4H-SiC (P63mc), P on C's site next to interstitial C, 4H polytype, charge -1, on the C site with 4 Si at 1.88 to 1.90 Å by r2SCAN (remark: such values missed their lab check) -> initial-state C 1s binding-energy shift from the perfect crystal (one atom 1.4 Å from the defect's centre) -1.99 eV, initial-state C 1s binding-energy shift from the perfect crystal (one atom 2.0 Å from the defect's centre) -1.17 eV, initial-state C 1s binding-energy shift from the perfect crystal (one atom 2.6 Å from the defect's centre, the lower in value of 2 sorts there) -1.02 eV, initial-state C 1s binding-energy shift from the perfect crystal (one atom 2.6 Å from the defect's centre, the higher in value of 2 sorts there) -0.94 eV, initial-state C 1s binding-energy shift from the perfect crystal (one atom 3.5 Å from the defect's centre) -0.34 eV, initial-state C 1s binding-energy shift from the perfect crystal (one atom 3.7 Å from the defect's centre) -0.71 eV